Relaxed structures from a DFT study of Bi on Ta's site at the ⟨100⟩ edge dislocation in Ta (Im-3m)

They can include metastable forms and reference structures, such as a clean host or a free molecule. Learned potentials proposed many of the starting structures, and made any amorphous part.

The defect in the dipole's cell (BiTa407), relaxed in PBEsol with the first 198 atoms held:
408
Lattice="28.0768 0 0 0.112 27.8346 2.3206 0 0 9.2825" pbc="T T T"
Ta 1.74 1.215 2.318
Ta 12.309 1.242 2.318
Ta 5.327 1.472 2.318
Ta 8.729 1.502 2.318
Ta 17.715 3.101 2.318
Ta 21.093 3.052 2.319
Ta 24.468 3.122 2.318
Ta 14.313 3.249 2.318
Ta 27.883 3.274 2.318
Ta 3.347 3.497 2.319
Ta 10.697 3.538 2.317
Ta 7.019 3.828 2.317
Ta 16.106 5.436 2.319
Ta 19.435 5.353 2.319
Ta 22.764 5.365 2.319
Ta 26.097 5.458 2.318
Ta 1.37 5.593 2.318
Ta 12.763 5.572 2.317
Ta 4.778 5.749 2.321
Ta 9.258 5.774 2.313
Ta 17.836 7.697 2.318
Ta 21.106 7.659 2.319
Ta 24.381 7.711 2.319
Ta 14.589 7.81 2.318
Ta 27.636 7.831 2.318
Ta 2.739 8.019 2.319
Ta 11.427 8.005 2.315
Ta 5.71 8.284 2.317
Ta 8.484 8.375 2.315
Ta 0.963 10.323 2.319
Ta 13.211 10.316 2.317
Ta 4.005 10.595 2.318
Ta 10.188 10.617 2.316
Ta 7.082 10.804 2.316
Ta 5.515 13.109 2.318
Ta 8.672 13.114 2.316
Ta 3.933 15.4 2.317
Ta 10.266 15.406 2.318
Ta 7.101 15.495 2.317
Ta 5.497 17.825 2.317
Ta 8.721 17.83 2.318
Ta 7.118 20.176 2.318
Ta 5.461 22.47 2.318
Ta 8.789 22.482 2.318
Ta 3.756 24.713 2.319
Ta 10.51 24.734 2.319
Ta 7.131 24.783 2.318
Ta 1.984 26.882 2.318
Ta 12.273 26.921 2.318
Ta 5.442 27.041 2.318
Ta 8.841 27.06 2.318
Ta 14.161 1.058 4.639
Ta 28.016 1.079 4.639
Ta 3.553 1.359 4.638
Ta 10.469 1.425 4.638
Ta 7.043 1.525 4.638
Ta 19.401 3.06 4.639
Ta 22.783 3.075 4.639
Ta 16.023 3.164 4.639
Ta 26.164 3.188 4.639
Ta 1.551 3.376 4.639
Ta 12.562 3.352 4.638
Ta 5.207 3.688 4.639
Ta 8.789 3.801 4.638
Ta 21.1 5.344 4.639
Ta 17.769 5.387 4.64
Ta 24.431 5.407 4.639
Ta 14.436 5.5 4.639
Ta 27.765 5.52 4.638
Ta 11.097 5.629 4.637
Ta 3.053 5.663 4.64
Ta 6.778 5.936 4.645
Ta 16.206 7.748 4.639
Ta 19.47 7.666 4.639
Ta 22.744 7.674 4.64
Ta 26.014 7.767 4.639
Ta 1.161 7.909 4.639
Ta 12.992 7.902 4.637
Ta 4.266 8.111 4.638
Ta 9.918 8.076 4.635
Ta 7.119 8.6 4.637
Ta 2.487 10.444 4.639
Ta 11.692 10.442 4.636
Ta 5.509 10.768 4.638
Ta 8.679 10.779 4.637
Ta 3.943 13.016 4.638
Ta 10.246 13.026 4.637
Ta 7.096 13.143 4.637
Ta 5.514 15.464 4.637
Ta 8.687 15.472 4.638
Ta 7.109 17.841 4.638
Ta 5.48 20.161 4.638
Ta 8.754 20.169 4.639
Ta 7.124 22.491 4.639
Ta 5.441 24.76 4.639
Ta 8.823 24.775 4.639
Ta 3.726 26.98 4.638
Ta 10.546 27.007 4.639
Ta 7.143 27.07 4.639
Ta 1.74 1.215 6.959
Ta 12.309 1.242 6.959
Ta 5.327 1.472 6.959
Ta 8.729 1.501 6.959
Ta 17.715 3.101 6.96
Ta 21.093 3.052 6.96
Ta 24.468 3.122 6.959
Ta 14.313 3.249 6.96
Ta 27.883 3.274 6.959
Ta 3.347 3.497 6.96
Ta 10.697 3.538 6.958
Ta 7.019 3.828 6.959
Ta 16.106 5.436 6.96
Ta 19.435 5.353 6.96
Ta 22.764 5.365 6.96
Ta 26.097 5.458 6.959
Ta 1.37 5.593 6.959
Ta 12.763 5.572 6.958
Ta 4.778 5.749 6.962
Ta 9.258 5.774 6.954
Ta 17.836 7.697 6.96
Ta 21.106 7.659 6.961
Ta 24.381 7.711 6.96
Ta 14.589 7.81 6.959
Ta 27.636 7.831 6.959
Ta 2.739 8.019 6.96
Ta 11.427 8.005 6.956
Ta 5.71 8.284 6.958
Ta 8.484 8.375 6.956
Ta 0.963 10.323 6.96
Ta 13.211 10.316 6.958
Ta 4.005 10.595 6.959
Ta 10.188 10.617 6.957
Ta 7.082 10.804 6.958
Ta 5.515 13.109 6.959
Ta 8.672 13.114 6.957
Ta 3.933 15.4 6.958
Ta 10.266 15.406 6.959
Ta 7.101 15.495 6.958
Ta 5.497 17.825 6.958
Ta 8.721 17.83 6.959
Ta 7.118 20.176 6.959
Ta 5.461 22.47 6.96
Ta 8.789 22.482 6.959
Ta 3.756 24.713 6.96
Ta 10.51 24.734 6.96
Ta 7.131 24.783 6.959
Ta 1.984 26.882 6.959
Ta 12.273 26.921 6.959
Ta 5.442 27.041 6.959
Ta 8.841 27.06 6.96
Ta 14.162 1.058 9.28
Ta 28.016 1.079 9.28
Ta 3.553 1.359 9.279
Ta 10.469 1.425 9.279
Ta 7.043 1.525 9.279
Ta 19.401 3.06 9.28
Ta 22.783 3.075 9.28
Ta 16.023 3.164 9.28
Ta 26.164 3.188 9.28
Ta 1.551 3.376 9.28
Ta 12.562 3.352 9.279
Ta 5.206 3.688 9.28
Ta 8.789 3.801 9.279
Ta 21.1 5.343 9.28
Ta 17.769 5.387 9.281
Ta 24.431 5.407 9.279
Ta 14.436 5.5 9.28
Ta 27.765 5.52 9.279
Ta 11.097 5.629 9.277
Ta 3.053 5.663 9.281
Ta 6.778 5.936 9.285
Ta 16.206 7.748 9.28
Ta 19.47 7.666 9.28
Ta 22.744 7.674 9.281
Ta 26.014 7.767 9.28
Ta 1.161 7.909 9.28
Ta 12.992 7.902 9.277
Ta 4.266 8.111 9.279
Ta 9.918 8.076 9.276
Ta 7.119 8.6 9.277
Ta 2.487 10.444 9.28
Ta 11.692 10.442 9.277
Ta 5.509 10.768 9.279
Ta 8.679 10.779 9.277
Ta 3.943 13.016 9.279
Ta 10.246 13.026 9.278
Ta 7.096 13.143 9.278
Ta 5.514 15.464 9.278
Ta 8.687 15.472 9.279
Ta 7.109 17.841 9.278
Ta 5.48 20.161 9.279
Ta 8.754 20.169 9.28
Ta 7.125 22.491 9.279
Ta 5.441 24.76 9.28
Ta 8.823 24.775 9.28
Ta 3.726 26.98 9.279
Ta 10.546 27.007 9.279
Ta 7.143 27.07 9.279
Ta 19.383 0.776 2.319
Ta 22.78 0.794 2.319
Ta 15.952 0.913 2.319
Ta 26.247 0.965 2.319
Ta 19.507 10.002 2.319
Ta 22.729 10.01 2.32
Ta 16.317 10.108 2.317
Ta 25.922 10.127 2.32
Ta 21.128 12.345 2.324
Ta 17.965 12.415 2.323
Ta 24.289 12.441 2.324
Ta 14.848 12.62 2.319
Ta 27.4 12.644 2.321
Ta 2.403 12.882 2.318
Ta 11.782 12.886 2.317
Ta 19.552 14.723 2.315
Ta 22.706 14.751 2.318
Ta 16.427 14.911 2.324
Ta 25.811 14.959 2.327
Ta 0.814 15.192 2.32
Ta 13.361 15.185 2.319
Ta 21.136 17.037 2.331
Ta 18.004 17.173 2.32
Ta 24.191 17.272 2.325
Ta 14.977 17.494 2.314
Ta 27.253 17.507 2.317
Ta 2.304 17.7 2.317
Ta 11.89 17.714 2.318
Ta 16.735 19.812 2.298
Ta 25.488 19.822 2.308
Ta 0.599 19.993 2.316
Ta 13.613 20.024 2.317
Ta 3.848 20.119 2.318
Ta 10.383 20.141 2.319
Ta 23.511 22.108 2.304
Ta 26.877 22.239 2.316
Ta 15.456 22.268 2.315
Ta 2.137 22.37 2.319
Ta 12.113 22.407 2.316
Ta 21.223 24.004 2.314
Ta 17.549 24.268 2.315
Ta 24.942 24.368 2.319
Ta 0.359 24.559 2.318
Ta 13.919 24.588 2.315
Ta 19.495 26.325 2.323
Ta 22.901 26.368 2.32
Ta 15.929 26.583 2.316
Ta 26.517 26.637 2.317
Ta 19.618 19.372 2.36
Ta 22.49 19.629 2.4
Ta 19.006 22.009 2.424
Ta 17.68 0.826 4.64
Ta 21.08 0.766 4.639
Ta 24.498 0.859 4.64
Ta 17.907 10.044 4.639
Ta 21.119 9.996 4.641
Ta 24.33 10.062 4.641
Ta 14.75 10.2 4.638
Ta 27.495 10.218 4.64
Ta 19.542 12.362 4.64
Ta 22.713 12.382 4.641
Ta 16.398 12.506 4.638
Ta 25.851 12.535 4.64
Ta 13.312 12.748 4.638
Ta 0.865 12.76 4.639
Ta 21.127 14.706 4.64
Ta 17.987 14.793 4.641
Ta 24.259 14.846 4.64
Ta 14.898 15.049 4.639
Ta 27.349 15.071 4.64
Ta 2.367 15.307 4.638
Ta 11.819 15.308 4.639
Ta 19.538 17.085 4.641
Ta 22.674 17.144 4.641
Ta 16.482 17.338 4.64
Ta 25.732 17.38 4.64
Ta 0.726 17.611 4.639
Ta 13.451 17.611 4.639
Ta 3.894 17.777 4.637
Ta 10.316 17.789 4.639
Ta 20.996 19.388 4.641
Ta 18.147 19.682 4.642
Ta 24.002 19.723 4.639
Ta 15.184 19.91 4.642
Ta 27.079 19.918 4.638
Ta 2.211 20.061 4.638
Ta 12.013 20.089 4.639
Ta 21.675 21.983 4.634
Ta 17.096 22.205 4.642
Ta 25.199 22.18 4.638
Ta 0.475 22.31 4.639
Ta 13.782 22.34 4.639
Ta 3.797 22.424 4.639
Ta 10.455 22.452 4.638
Ta 19.441 24.037 4.639
Ta 23.1 24.215 4.638
Ta 15.67 24.484 4.639
Ta 26.7 24.462 4.639
Ta 2.069 24.645 4.639
Ta 12.204 24.673 4.638
Ta 21.179 26.316 4.639
Ta 17.756 26.409 4.639
Ta 24.708 26.506 4.639
Ta 0.219 26.762 4.639
Ta 14.07 26.775 4.638
Ta 19.616 19.373 6.927
Ta 22.488 19.629 6.879
Ta 19.006 22.009 6.863
Ta 19.386 0.774 6.96
Ta 22.779 0.796 6.96
Ta 15.949 0.911 6.96
Ta 26.25 0.968 6.96
Ta 19.507 10.002 6.961
Ta 22.73 10.01 6.962
Ta 16.317 10.107 6.959
Ta 25.922 10.128 6.96
Ta 21.128 12.345 6.957
Ta 17.964 12.414 6.956
Ta 24.289 12.441 6.957
Ta 14.848 12.62 6.957
Ta 27.4 12.644 6.958
Ta 2.404 12.882 6.959
Ta 11.782 12.886 6.958
Ta 19.552 14.723 6.966
Ta 22.707 14.751 6.963
Ta 16.426 14.91 6.956
Ta 25.811 14.959 6.952
Ta 0.816 15.193 6.959
Ta 13.362 15.184 6.958
Ta 21.136 17.038 6.95
Ta 18.004 17.172 6.961
Ta 24.191 17.273 6.953
Ta 14.977 17.493 6.966
Ta 27.253 17.508 6.962
Ta 2.304 17.701 6.958
Ta 11.891 17.713 6.961
Ta 16.735 19.81 6.985
Ta 25.488 19.822 6.969
Ta 0.598 19.993 6.961
Ta 13.612 20.023 6.964
Ta 3.847 20.119 6.958
Ta 10.383 20.142 6.958
Ta 23.509 22.108 6.97
Ta 26.878 22.239 6.961
Ta 15.456 22.267 6.965
Ta 2.137 22.371 6.96
Ta 12.114 22.407 6.96
Ta 21.222 24.004 6.963
Ta 17.55 24.269 6.964
Ta 24.943 24.368 6.957
Ta 0.358 24.559 6.96
Ta 13.919 24.587 6.962
Ta 19.495 26.325 6.954
Ta 22.902 26.368 6.957
Ta 15.929 26.583 6.962
Ta 26.517 26.637 6.96
Ta 17.68 0.825 9.279
Ta 21.08 0.766 9.281
Ta 24.498 0.859 9.281
Ta 17.904 10.037 9.28
Ta 21.119 9.992 9.282
Ta 24.333 10.055 9.282
Ta 14.748 10.2 9.279
Ta 27.495 10.217 9.281
Ta 19.544 12.352 9.281
Ta 22.712 12.37 9.282
Ta 16.392 12.498 9.28
Ta 25.857 12.527 9.281
Ta 13.31 12.748 9.279
Ta 0.865 12.761 9.28
Ta 21.133 14.678 9.282
Ta 17.955 14.752 9.281
Ta 24.298 14.796 9.281
Ta 14.894 15.061 9.281
Ta 27.35 15.084 9.28
Ta 2.362 15.307 9.28
Ta 11.82 15.308 9.279
Ta 19.516 16.973 9.281
Ta 22.738 17.023 9.281
Ta 16.498 17.355 9.282
Ta 25.717 17.408 9.28
Ta 0.726 17.613 9.28
Ta 13.445 17.615 9.281
Ta 3.896 17.774 9.278
Ta 10.312 17.787 9.28
Bi 21.085 19.337 9.283
Ta 18.219 19.666 9.284
Ta 23.963 19.709 9.28
Ta 15.181 19.925 9.282
Ta 27.085 19.922 9.28
Ta 2.217 20.06 9.28
Ta 12.004 20.091 9.28
Ta 21.608 22.091 9.274
Ta 17.157 22.171 9.282
Ta 25.193 22.157 9.279
Ta 0.478 22.312 9.28
Ta 13.784 22.347 9.28
Ta 3.8 22.425 9.28
Ta 10.452 22.454 9.279
Ta 19.43 24.028 9.28
Ta 23.128 24.251 9.28
Ta 15.699 24.46 9.28
Ta 26.701 24.463 9.28
Ta 2.07 24.646 9.28
Ta 12.203 24.675 9.28
Ta 21.171 26.32 9.28
Ta 17.762 26.405 9.28
Ta 24.715 26.51 9.28
Ta 0.22 26.762 9.28
Ta 14.074 26.77 9.28

The defect in the dipole's cell (BiTa407), relaxed in PBEsol with the first 194 atoms held:
408
Lattice="28.0768 0 0 0.112 27.8346 2.3206 0 0 9.2825" pbc="T T T"
Ta 19.383 0.775 2.318
Ta 22.782 0.793 2.319
Ta 15.951 0.914 2.319
Ta 26.24 0.953 2.319
Ta 17.715 3.101 2.318
Ta 21.093 3.052 2.319
Ta 24.468 3.122 2.318
Ta 14.313 3.249 2.318
Ta 27.883 3.274 2.318
Ta 3.347 3.497 2.319
Ta 10.697 3.538 2.317
Ta 7.019 3.828 2.317
Ta 16.106 5.436 2.319
Ta 19.435 5.353 2.319
Ta 22.764 5.365 2.319
Ta 26.097 5.458 2.318
Ta 1.37 5.593 2.318
Ta 12.763 5.572 2.317
Ta 4.778 5.749 2.321
Ta 9.258 5.774 2.313
Ta 17.836 7.697 2.318
Ta 21.106 7.659 2.319
Ta 24.381 7.711 2.319
Ta 14.589 7.81 2.318
Ta 27.636 7.831 2.318
Ta 2.739 8.019 2.319
Ta 11.427 8.005 2.315
Ta 5.71 8.284 2.317
Ta 8.484 8.375 2.315
Ta 19.503 10.005 2.319
Ta 22.727 10.01 2.32
Ta 16.317 10.117 2.317
Ta 25.921 10.127 2.32
Ta 0.963 10.323 2.319
Ta 13.211 10.316 2.317
Ta 21.123 12.34 2.32
Ta 17.958 12.429 2.319
Ta 24.292 12.435 2.32
Ta 19.552 14.721 2.321
Ta 22.71 14.726 2.319
Ta 21.143 17.031 2.32
Ta 19.74 19.46 2.322
Ta 22.514 19.551 2.32
Ta 18.967 22.061 2.325
Ta 23.446 22.086 2.318
Ta 21.206 24.007 2.319
Ta 19.495 26.333 2.319
Ta 22.897 26.362 2.319
Ta 17.678 0.828 4.639
Ta 21.081 0.765 4.639
Ta 24.498 0.855 4.64
Ta 19.401 3.06 4.639
Ta 22.783 3.075 4.639
Ta 16.023 3.164 4.639
Ta 26.164 3.188 4.639
Ta 1.551 3.376 4.639
Ta 12.562 3.352 4.638
Ta 5.207 3.688 4.639
Ta 8.789 3.801 4.638
Ta 21.1 5.344 4.639
Ta 17.769 5.387 4.64
Ta 24.431 5.407 4.639
Ta 14.436 5.5 4.639
Ta 27.765 5.52 4.638
Ta 11.097 5.629 4.637
Ta 3.053 5.663 4.64
Ta 6.778 5.936 4.645
Ta 16.206 7.748 4.639
Ta 19.47 7.666 4.639
Ta 22.744 7.674 4.64
Ta 26.014 7.767 4.639
Ta 1.161 7.909 4.639
Ta 12.992 7.902 4.637
Ta 4.266 8.111 4.638
Ta 9.918 8.076 4.635
Ta 7.119 8.6 4.637
Ta 17.903 10.046 4.639
Ta 21.115 9.994 4.641
Ta 24.33 10.056 4.641
Ta 14.75 10.207 4.638
Ta 27.495 10.216 4.64
Ta 19.537 12.363 4.64
Ta 22.71 12.371 4.641
Ta 16.396 12.52 4.639
Ta 25.858 12.526 4.64
Ta 21.129 14.691 4.641
Ta 17.979 14.809 4.641
Ta 24.281 14.818 4.64
Ta 19.545 17.056 4.641
Ta 22.715 17.067 4.64
Ta 21.105 19.235 4.641
Ta 21.446 21.899 4.638
Ta 19.435 24.034 4.64
Ta 23.018 24.146 4.639
Ta 21.181 26.31 4.64
Ta 17.755 26.41 4.64
Ta 24.671 26.476 4.64
Ta 19.383 0.775 6.96
Ta 22.782 0.793 6.96
Ta 15.951 0.914 6.96
Ta 26.24 0.953 6.96
Ta 17.715 3.101 6.96
Ta 21.093 3.052 6.96
Ta 24.468 3.122 6.959
Ta 14.313 3.249 6.96
Ta 27.883 3.274 6.959
Ta 3.347 3.497 6.96
Ta 10.697 3.538 6.958
Ta 7.019 3.828 6.959
Ta 16.106 5.436 6.96
Ta 19.435 5.353 6.96
Ta 22.764 5.365 6.96
Ta 26.097 5.458 6.959
Ta 1.37 5.593 6.959
Ta 12.763 5.572 6.958
Ta 4.778 5.749 6.962
Ta 9.258 5.774 6.954
Ta 17.836 7.697 6.96
Ta 21.106 7.659 6.961
Ta 24.381 7.711 6.96
Ta 14.589 7.81 6.959
Ta 27.636 7.831 6.959
Ta 2.739 8.019 6.96
Ta 11.427 8.005 6.956
Ta 5.71 8.284 6.958
Ta 8.484 8.375 6.956
Ta 19.503 10.005 6.96
Ta 22.727 10.01 6.962
Ta 16.317 10.117 6.959
Ta 25.921 10.127 6.961
Ta 0.963 10.323 6.96
Ta 13.211 10.316 6.958
Ta 21.123 12.34 6.962
Ta 17.958 12.429 6.96
Ta 24.292 12.435 6.961
Ta 19.552 14.721 6.962
Ta 22.71 14.726 6.961
Ta 21.143 17.031 6.961
Ta 19.741 19.461 6.963
Ta 22.515 19.551 6.961
Ta 18.966 22.062 6.966
Ta 23.446 22.086 6.959
Ta 21.206 24.007 6.961
Ta 19.495 26.333 6.96
Ta 22.897 26.362 6.96
Ta 17.678 0.828 9.28
Ta 21.081 0.765 9.28
Ta 24.498 0.855 9.281
Ta 19.401 3.06 9.28
Ta 22.783 3.075 9.28
Ta 16.023 3.164 9.28
Ta 26.164 3.188 9.28
Ta 1.551 3.376 9.28
Ta 12.562 3.352 9.279
Ta 5.206 3.688 9.28
Ta 8.789 3.801 9.279
Ta 21.1 5.343 9.28
Ta 17.769 5.387 9.281
Ta 24.431 5.407 9.279
Ta 14.436 5.5 9.28
Ta 27.765 5.52 9.279
Ta 11.097 5.629 9.277
Ta 3.053 5.663 9.281
Ta 6.778 5.936 9.285
Ta 16.206 7.748 9.28
Ta 19.47 7.666 9.28
Ta 22.744 7.674 9.281
Ta 26.014 7.767 9.28
Ta 1.161 7.909 9.28
Ta 12.992 7.902 9.277
Ta 4.266 8.111 9.279
Ta 9.918 8.076 9.276
Ta 7.119 8.6 9.277
Ta 17.903 10.046 9.279
Ta 21.115 9.994 9.281
Ta 24.33 10.056 9.282
Ta 14.75 10.207 9.279
Ta 27.495 10.216 9.28
Ta 19.537 12.363 9.281
Ta 22.71 12.371 9.282
Ta 16.395 12.52 9.279
Ta 25.858 12.526 9.28
Ta 21.129 14.691 9.282
Ta 17.979 14.809 9.282
Ta 24.282 14.818 9.281
Ta 19.545 17.056 9.282
Ta 22.715 17.067 9.281
Ta 21.105 19.235 9.282
Ta 21.447 21.899 9.277
Ta 19.435 24.034 9.281
Ta 23.018 24.146 9.28
Ta 21.181 26.31 9.28
Ta 17.755 26.41 9.281
Ta 24.671 26.476 9.281
Ta 1.738 1.217 2.317
Ta 12.311 1.244 2.317
Ta 5.327 1.477 2.318
Ta 8.731 1.505 2.319
Ta 4.003 10.595 2.318
Ta 10.189 10.616 2.316
Ta 7.081 10.8 2.317
Ta 14.853 12.636 2.318
Ta 27.402 12.64 2.319
Ta 2.4 12.88 2.318
Ta 11.789 12.888 2.317
Ta 5.512 13.103 2.318
Ta 8.673 13.108 2.316
Ta 16.442 14.943 2.32
Ta 25.816 14.952 2.319
Ta 0.813 15.19 2.318
Ta 13.38 15.192 2.318
Ta 3.93 15.393 2.317
Ta 10.268 15.398 2.318
Ta 7.1 15.472 2.317
Ta 18.038 17.218 2.32
Ta 24.218 17.24 2.318
Ta 15.021 17.516 2.32
Ta 27.253 17.51 2.318
Ta 2.288 17.695 2.318
Ta 11.922 17.704 2.318
Ta 5.496 17.816 2.316
Ta 8.721 17.821 2.316
Ta 16.797 19.83 2.322
Ta 25.486 19.817 2.319
Ta 0.581 20.005 2.32
Ta 13.644 20.025 2.318
Ta 3.796 20.115 2.318
Ta 10.436 20.128 2.317
Ta 7.117 20.165 2.317
Ta 26.849 22.245 2.32
Ta 15.467 22.266 2.319
Ta 2.117 22.388 2.32
Ta 12.129 22.408 2.317
Ta 5.464 22.467 2.319
Ta 8.786 22.477 2.318
Ta 17.529 24.299 2.319
Ta 24.875 24.339 2.318
Ta 0.334 24.563 2.318
Ta 13.919 24.588 2.318
Ta 3.755 24.719 2.319
Ta 10.512 24.738 2.318
Ta 7.133 24.802 2.318
Ta 15.916 26.595 2.319
Ta 26.482 26.622 2.319
Ta 1.98 26.885 2.317
Ta 12.28 26.923 2.317
Ta 5.444 27.043 2.318
Ta 8.84 27.061 2.318
Ta 14.162 1.061 4.639
Ta 28.014 1.081 4.639
Ta 3.55 1.36 4.638
Ta 10.474 1.426 4.638
Ta 7.043 1.526 4.638
Ta 2.486 10.443 4.64
Ta 11.693 10.441 4.637
Ta 5.508 10.764 4.639
Ta 8.68 10.774 4.638
Ta 0.864 12.759 4.639
Ta 13.317 12.757 4.638
Ta 3.942 13.016 4.637
Ta 10.245 13.026 4.635
Ta 7.096 13.136 4.634
Ta 14.915 15.076 4.639
Ta 27.351 15.073 4.638
Ta 2.357 15.305 4.634
Ta 11.839 15.312 4.633
Ta 5.512 15.459 4.638
Ta 8.688 15.466 4.639
Ta 16.537 17.394 4.642
Ta 25.732 17.391 4.639
Ta 0.721 17.616 4.641
Ta 13.483 17.626 4.641
Ta 3.886 17.765 4.632
Ta 7.109 17.815 4.624
Ta 10.328 17.775 4.634
Ta 23.954 19.724 4.639
Ta 18.31 19.761 4.642
Ta 15.236 19.934 4.642
Ta 27.059 19.926 4.641
Ta 2.21 20.067 4.642
Ta 12.019 20.085 4.643
Ta 5.422 20.154 4.556
Ta 8.812 20.162 4.551
Ta 17.131 22.207 4.641
Ta 25.168 22.172 4.639
Ta 0.454 22.316 4.643
Ta 13.794 22.336 4.641
Ta 3.79 22.436 4.633
Ta 7.124 22.503 4.627
Ta 10.46 22.455 4.63
Ta 15.666 24.483 4.639
Ta 26.669 24.46 4.64
Ta 2.052 24.65 4.634
Ta 12.21 24.672 4.634
Ta 5.446 24.759 4.639
Ta 8.82 24.774 4.638
Ta 0.202 26.759 4.638
Ta 14.068 26.779 4.638
Ta 3.73 26.982 4.633
Ta 10.545 27.008 4.634
Ta 7.144 27.076 4.636
Ta 1.737 1.217 6.96
Ta 12.311 1.244 6.96
Ta 5.327 1.477 6.958
Ta 8.731 1.505 6.958
Ta 4.003 10.594 6.959
Ta 10.19 10.616 6.958
Ta 7.082 10.799 6.958
Ta 14.853 12.636 6.959
Ta 27.402 12.64 6.96
Ta 2.402 12.883 6.96
Ta 11.789 12.891 6.958
Ta 5.516 13.101 6.959
Ta 8.669 13.105 6.957
Ta 16.439 14.945 6.961
Ta 25.819 14.953 6.96
Ta 0.813 15.197 6.96
Ta 13.379 15.202 6.959
Ta 3.909 15.369 6.958
Ta 10.289 15.373 6.959
Ta 7.101 15.478 6.958
Ta 18.039 17.217 6.962
Ta 24.217 17.238 6.96
Ta 15.017 17.52 6.961
Ta 27.257 17.512 6.96
Ta 2.299 17.709 6.959
Ta 5.441 17.739 6.958
Ta 8.775 17.741 6.959
Ta 11.912 17.72 6.96
Ta 16.799 19.829 6.963
Ta 25.484 19.816 6.959
Ta 0.574 20.003 6.96
Ta 13.651 20.025 6.961
Ta 3.829 20.119 6.959
Ta 10.403 20.131 6.958
Bi 7.118 20.181 6.958
Ta 26.852 22.242 6.961
Ta 15.465 22.263 6.961
Ta 2.13 22.376 6.961
Ta 12.116 22.397 6.959
Ta 5.394 22.565 6.959
Ta 8.856 22.574 6.958
Ta 17.526 24.298 6.961
Ta 24.876 24.337 6.959
Ta 0.339 24.558 6.96
Ta 13.915 24.583 6.959
Ta 3.729 24.747 6.96
Ta 7.132 24.795 6.959
Ta 10.537 24.765 6.96
Ta 15.917 26.594 6.96
Ta 26.482 26.621 6.96
Ta 1.979 26.886 6.959
Ta 12.279 26.923 6.959
Ta 5.444 27.054 6.958
Ta 8.841 27.071 6.96
Ta 14.163 1.061 9.28
Ta 28.014 1.081 9.281
Ta 3.553 1.359 9.28
Ta 10.47 1.424 9.279
Ta 7.044 1.528 9.28
Ta 2.486 10.443 9.281
Ta 11.693 10.44 9.278
Ta 5.508 10.764 9.279
Ta 8.68 10.774 9.278
Ta 0.864 12.759 9.281
Ta 13.317 12.757 9.28
Ta 3.943 13.016 9.282
Ta 10.245 13.026 9.28
Ta 7.095 13.137 9.282
Ta 14.915 15.075 9.281
Ta 27.351 15.074 9.281
Ta 2.357 15.305 9.285
Ta 11.839 15.311 9.285
Ta 5.512 15.459 9.277
Ta 8.688 15.466 9.278
Ta 16.537 17.393 9.283
Ta 25.732 17.391 9.28
Ta 0.721 17.617 9.278
Ta 13.483 17.625 9.279
Ta 3.886 17.766 9.284
Ta 7.108 17.814 9.293
Ta 10.328 17.774 9.285
Ta 23.955 19.724 9.281
Ta 18.31 19.76 9.284
Ta 15.237 19.934 9.282
Ta 27.059 19.927 9.28
Ta 2.211 20.068 9.276
Ta 12.018 20.084 9.276
Ta 17.131 22.206 9.283
Ta 25.168 22.172 9.28
Ta 0.455 22.317 9.279
Ta 13.794 22.335 9.277
Ta 3.791 22.437 9.287
Ta 7.124 22.503 9.291
Ta 10.46 22.455 9.286
Ta 15.666 24.483 9.28
Ta 26.669 24.46 9.28
Ta 2.052 24.65 9.285
Ta 12.21 24.672 9.284
Ta 5.446 24.76 9.28
Ta 8.82 24.773 9.28
Ta 0.202 26.759 9.279
Ta 14.068 26.779 9.28
Ta 3.729 26.982 9.284
Ta 10.545 27.008 9.285
Ta 7.144 27.077 9.282
Ta 5.422 20.154 9.364
Ta 8.811 20.161 9.361
